Calculated properties

crystal & space group & theory & result \\
\hline
orthorhombic Ca$_3$Zn$_9$Si$_2$ (calcium zinc silicide) & Immm & r2SCAN meta-GGA & zinc 3d occupation number per atom 10; centre of gravity of the occupied Zn 3d states with respect to the Fermi energy -7.62 eV; silicon 3p occupation number per atom 4.1; centre of gravity of the occupied Si 3p states with respect to the Fermi energy -3.27 eV \\
tetragonal K$_2$SrCeF$_8$ (potassium strontium cerium fluoride) & I$\bar{4}$m2 & r2SCAN meta-GGA & energy of the next conduction band above the lowest one 0.00 eV; effective hole mass 7.4 mₑ; m$_h$* (DOS) 6.0 mₑ; VB effective density of states at 300 K 3.7e+20 per cm³; E(VB) − E(VB−1) 0.03 eV \\